| Compound | Symmetry | Case | Theory | Remark | Lowest stable charge state [e] |
|---|---|---|---|---|---|
| ordered Mg0.5Zn0.5Se | P-4m2, no. 115 | Bi-on-Zn substitution (Bi(Zn)), ordered phase of the alloy | HSE06 hybrid DFT | a further charge may be stable | -1 |